Calculations on ilmenite-type magnesium metagermanate in No. 148 (calculated at 300 K) with DFT (r2SCAN) yield a 50% quantile of the κL-weighted phonon frequency distribution of 93 cm-1 and a 90% quantile of the κL-weighted phonon frequency distribution of 277 cm-1.
With DFT (r2SCAN), we obtain for Sr2GaGeN in No. 11 (calculated at 300 K) a 50% quantile of the κL-weighted phonon frequency distribution of 55 cm-1 and a 90% quantile of the κL-weighted phonon frequency distribution of 106 cm-1.
With r2SCAN+U, we obtain for TiVO4 in No. 8 (calculated at 600 K) a 50% quantile of the κL-weighted phonon frequency distribution of 104 cm-1 and a 90% quantile of the κL-weighted phonon frequency distribution of 310 cm-1.
Calculations on AgMnO2 in No. 12 (calculated at 600 K) with r2SCAN+U yield a 50% quantile of the κL-weighted phonon frequency distribution of 90 cm-1 and a 90% quantile of the κL-weighted phonon frequency distribution of 283 cm-1.
With r2SCAN+rVV10, we obtain for CsYbCoS3 in No. 63 (calculated at 300 K) a 50% quantile of the κL-weighted phonon frequency distribution of 49 cm-1 and a 90% quantile of the κL-weighted phonon frequency distribution of 103 cm-1.
Calculations on LaPaN2Te in No. 107 (calculated at 600 K) with DFT (r2SCAN) yield a 50% quantile of the κL-weighted phonon frequency distribution of 79 cm-1 and a 90% quantile of the κL-weighted phonon frequency distribution of 428 cm-1.
Calculations on Zr2RuPdSb2 in No. 122 (calculated at 300 K) with DFT (r2SCAN) yield a 50% quantile of the κL-weighted phonon frequency distribution of 70 cm-1 and a 90% quantile of the κL-weighted phonon frequency distribution of 139 cm-1.
Calculations on Zn3InAlO6 in No. 160 (calculated at 600 K) with DFT (r2SCAN) yield a 50% quantile of the κL-weighted phonon frequency distribution of 72 cm-1 and a 90% quantile of the κL-weighted phonon frequency distribution of 190 cm-1.
Calculations on Ag3Bi3MnSe8 in No. 166 (calculated at 300 K) with r2SCAN+rVV10 yield a 50% quantile of the κL-weighted phonon frequency distribution of 34 cm-1 and a 90% quantile of the κL-weighted phonon frequency distribution of 113 cm-1.
With DFT (r2SCAN), we obtain for Mg5CdS6 in No. 12 (calculated at 600 K) a 50% quantile of the κL-weighted phonon frequency distribution of 57 cm-1 and a 90% quantile of the κL-weighted phonon frequency distribution of 235 cm-1.
Calculations on BaV3O8 in No. 11 (calculated at 300 K) with r2SCAN+U yield a 50% quantile of the κL-weighted phonon frequency distribution of 113 cm-1 and a 90% quantile of the κL-weighted phonon frequency distribution of 371 cm-1.
Calculations on Ag2FeScO4 in P-3m1 (at 600 K) with r2SCAN+U yield a 50% quantile of the κL-weighted phonon frequency distribution of 94 cm-1 and a 90% quantile of the κL-weighted phonon frequency distribution of 276 cm-1.
With DFT (r2SCAN), we obtain for VIrGe in F-43m (at 600 K) a 50% quantile of the κL-weighted phonon frequency distribution of 73 cm-1 and a 90% quantile of the κL-weighted phonon frequency distribution of 155 cm-1.
Calculations on Ca5SnS6 in No. 12 (calculated at 600 K) with DFT (r2SCAN) yield a 50% quantile of the κL-weighted phonon frequency distribution of 62 cm-1 and a 90% quantile of the κL-weighted phonon frequency distribution of 229 cm-1.
Calculations on gallium(III) phosphide (GaP) in No. 136 (calculated at 300 K) with DFT (r2SCAN) yield a 50% quantile of the κL-weighted phonon frequency distribution of 56 cm-1 and a 90% quantile of the κL-weighted phonon frequency distribution of 119 cm-1.
With r2SCAN+rVV10, we obtain for Ba3LaS4 in No. 13 (calculated at 600 K) a 50% quantile of the κL-weighted phonon frequency distribution of 49 cm-1 and a 90% quantile of the κL-weighted phonon frequency distribution of 70 cm-1.
Calculations on MgInGaS4 in I-4 (at 300 K) with DFT (r2SCAN) yield a 50% quantile of the κL-weighted phonon frequency distribution of 42 cm-1 and a 90% quantile of the κL-weighted phonon frequency distribution of 97 cm-1.
Calculations on AgCu2VSe4 in No. 111 (calculated at 600 K) with DFT (r2SCAN) yield a 50% quantile of the κL-weighted phonon frequency distribution of 25 cm-1 and a 90% quantile of the κL-weighted phonon frequency distribution of 58 cm-1.
With DFT (r2SCAN), we obtain for RbEuO2 in R-3m (at 300 K) a 50% quantile of the κL-weighted phonon frequency distribution of 77 cm-1 and a 90% quantile of the κL-weighted phonon frequency distribution of 146 cm-1.
With DFT (r2SCAN), we obtain for BaMg2Si2O7 in No. 15 (calculated at 600 K) a 50% quantile of the κL-weighted phonon frequency distribution of 48 cm-1 and a 90% quantile of the κL-weighted phonon frequency distribution of 374 cm-1.
With r2SCAN+U, we obtain for NbVO4 in No. 12 (calculated at 600 K) a 50% quantile of the κL-weighted phonon frequency distribution of 84 cm-1 and a 90% quantile of the κL-weighted phonon frequency distribution of 316 cm-1.
Calculations on SrAcAl3O7 in No. 35 (calculated at 600 K) with DFT (r2SCAN) yield a 50% quantile of the κL-weighted phonon frequency distribution of 56 cm-1 and a 90% quantile of the κL-weighted phonon frequency distribution of 388 cm-1.
Calculations on orthorhombic yttrium chromite (calculated at 600 K) with r2SCAN+U yield a 50% quantile of the κL-weighted phonon frequency distribution of 79 cm-1 and a 90% quantile of the κL-weighted phonon frequency distribution of 263 cm-1.
Calculations on Na3InCl6 in No. 163 (calculated at 300 K) with r2SCAN+rVV10 yield a 50% quantile of the κL-weighted phonon frequency distribution of 28 cm-1 and a 90% quantile of the κL-weighted phonon frequency distribution of 112 cm-1.
With r2SCAN+rVV10, we obtain for CrZr3S8 in No. 166 (calculated at 600 K) a 50% quantile of the κL-weighted phonon frequency distribution of 35 cm-1 and a 90% quantile of the κL-weighted phonon frequency distribution of 105 cm-1.
With r2SCAN+U, we obtain for Ca2BiMnO6 in No. 36 (calculated at 300 K) a 50% quantile of the κL-weighted phonon frequency distribution of 43 cm-1 and a 90% quantile of the κL-weighted phonon frequency distribution of 325 cm-1.
With DFT (r2SCAN), we obtain for Mn2TiS4 in No. 8 (calculated at 300 K) a 50% quantile of the κL-weighted phonon frequency distribution of 54 cm-1 and a 90% quantile of the κL-weighted phonon frequency distribution of 146 cm-1.
Calculations on Na2HgO2 in No. 139 (calculated at 300 K) with DFT (r2SCAN) yield a 50% quantile of the κL-weighted phonon frequency distribution of 56 cm-1 and a 90% quantile of the κL-weighted phonon frequency distribution of 185 cm-1.
Calculations on CaPtTeO6 in No. 149 (calculated at 600 K) with DFT (r2SCAN) yield a 50% quantile of the κL-weighted phonon frequency distribution of 86 cm-1 and a 90% quantile of the κL-weighted phonon frequency distribution of 167 cm-1.
Calculations on NbS4 in No. 15 (calculated at 600 K) with r2SCAN+rVV10 yield a 50% quantile of the κL-weighted phonon frequency distribution of 53 cm-1 and a 90% quantile of the κL-weighted phonon frequency distribution of 130 cm-1.
With DFT (r2SCAN), we obtain for K3BaCu7S6 in No. 12 (calculated at 300 K) a 50% quantile of the κL-weighted phonon frequency distribution of 32 cm-1 and a 90% quantile of the κL-weighted phonon frequency distribution of 80 cm-1.
With DFT (r2SCAN), we obtain for Y3NiAlS7 in No. 173 (calculated at 300 K) a 50% quantile of the κL-weighted phonon frequency distribution of 43 cm-1 and a 90% quantile of the κL-weighted phonon frequency distribution of 99 cm-1.